DFT results

At the r²SCAN level, Ga1 Ta1 W2 (P4/mmm, No. 123) shows a room-temperature resistivity of 32 μΩ cm.

According to GGA-PBEsol, Ir1 Pt1 W2 (I4/mmm, No. 139) has a room-temperature resistivity of 14 μΩ cm.

According to GGA-PBEsol, Ca3AgAl3Sn2 (P-62m) has a room-temperature resistivity of 32 μΩ cm.

At the r²SCAN level, NbW (Cmmm) (at 5 GPa) shows a room-temperature resistivity of 5 μΩ cm.

At the r²SCAN level, Mo3 Nb1 Ta2 (P4/mmm, No. 123) shows a room-temperature resistivity of 5 μΩ cm.

According to r²SCAN, Au1 Ga1 Ti1 Zn1 (Pmmm, No. 47) has a room-temperature resistivity of 16 μΩ cm.

According to r²SCAN, C3 Ta4 V2 (P3m1, No. 156) (in the Ta<sub>4</sub>Nb<sub>2</sub>C<sub>3</sub> lattice) has a room-temperature resistivity of 34 μΩ cm.

At the r²SCAN level, D019 WIr<sub>3</sub> (P6<sub>3</sub>/mmc, No. 194) shows a room-temperature resistivity of 18 μΩ cm.

At the GGA-PBEsol level, C1 N1 Nb2 Ru2 (Pm, No. 6) shows a room-temperature resistivity of 72 μΩ cm.

According to GGA-PBEsol, Ca2 Ge1 Si1 (Amm2, No. 38) has a room-temperature resistivity of 35 μΩ cm.

At the r²SCAN level, Ti2WAu (Ama2) shows a room-temperature resistivity of 66 μΩ cm.

According to GGA-PBEsol, As1 La1 Zn1 (P3m1, No. 156) (remark: doubtful) has a room-temperature resistivity of 51 μΩ cm.